DFT results

orthorhombic Cu₂GeSSe₂ in #36, (100) facet, 17.3 Å thin film | PBEsol | calculated band gap 0.30 eV
tetragonal CaRhSb₂ in #129 | WC (remark: doubtful) | density of states within about 0.2 eV of the Fermi energy 0.719 states/eV per atom
YPdGe2 in P21/m, (010) surface, 8.5 Å film | r2SCAN+D3(BJ)-ATM | density of states within about 0.2 eV of the Fermi energy 0.451 states/eV per atom
DyCuSb2 in P4/nmm | SevenNet-l3i5 (machine-learned potential) | K0 72 GPa
rhombohedral CrAlF₆ in #148, Pb-on-Al substitution, 1/4 substitution | r2SCAN | total spin moment ms of the cell 11 μ_B | highest spin moment of any atom 2.550 μ_B
Ti3Ir2In3 in P-62m, Mo substituting for Ti, 1 in 9 | PBEsol | density of states within about 0.4 eV of the Fermi energy 0.546 states/eV per atom
monoclinic Hf₃Ni₂Si₃Ge in #8 | r2SCAN | mean bond length at the Si site for 3-fold coordination 2.309 Å | mean bond length at the Ge site for 3-fold coordination 2.368 Å
rhombohedral Sr₄Pt₂Pd in #166 | HISS+SOC | atomic volume 28.8 Å³/atom
Cu2Ga6As3PTe4 in Fmm2 | PBEsol | mixing enthalpy with respect to P-4m2 CuGa₃As₂Te₂ and P-4m2 CuGa₃P₂Te₂ 0.835 meV per atom
orthorhombic Ba₂Au₄Ga₃Sn in #21, Ni-on-Au substitution (site 2 of 3), 1/12 substitution | r2SCAN | density of states within about 0.4 eV of the Fermi energy 0.449 states/eV per atom
Na2CuF4 in P21/c, (010) surface, 13.8 Å film | LDA | highest spin moment of any atom 0.658 μ_B
HfSe3 in P21/m, Cd substituting for Se (site 2 of 3), 1 in 24 | rVV10 | density of states within about 0.4 eV of the Fermi energy 0.167 states/eV per atom
monoclinic MgV₂O₂F₈ in #12 | rVV10 | K0 24 GPa
tetragonal TaRh₂Al in #139, (100) facet, 6.1 Å thin film | LDA (remark: doubtful: it includes the strain energy of another functional's geometry) | surface energy per unit area 2.71 J/m²
orthorhombic MgHg₂S₃ in #36 | PBEsol | formation enthalpy -0.59 eV atom⁻¹
orthorhombic Ta₂InSe₂S₂ in #44, (100) facet, 5.1 Å thin film | PBEsol | surface energy per unit area 1.01 J/m²
trigonal ordered Mg₂Sn₁.₅Ge₁.₅O₈ in #156, neutral O vacancy (next to 3 Ge and 1 Mg), supercell of 26 atoms | r2SCAN | mean radial displacement of the defect's first coordination shell (positive outward) -0.001 Å | largest host-atom relaxation distance 0.600 Å
ZrSnSSe3 in Pmn21, sheet, 2 layers | TASK (remark: doubtful) | E_vac − E_CBM 5.86 eV
hexagonal Ga₃Bi in #194, (0001) facet, 11.5 Å thin film | WC | calculated band gap 0.00 eV
tetragonal SrNi₄SbAs₂ in #123, neutral Ni-on-As antisite, 32-atom simulation cell, with respect to the elemental phases | PBEsol | formation enthalpy 1.74 eV
tetragonal LaPd₂Al₄Si in #129, Cu-on-Si substitution, 1/4 substitution | PBEsol | density of states within about 0.4 eV of the Fermi energy 0.405 states/eV per atom
orthorhombic ordered ZnS₀.₅Se₀.₅ in #26, neutral Zn vacancy (site 4 of 4), 32-atom simulation cell, with respect to the elemental phases | PET-OMat-S (machine-learned potential) | formation enthalpy 3.41 eV
orthorhombic Fr₂GeP₂ in #72, Nb-on-Ge substitution, 25% Nb substitution | optB86b-vdW (remark: doubtful) | calculated maximum gap around the Fermi energy 0.502 eV
Ga3AlSe4 in P63mc | r2SCAN+D3(BJ) | a-axis length 3.751 Å | cell parameter along the c axis 32.33 Å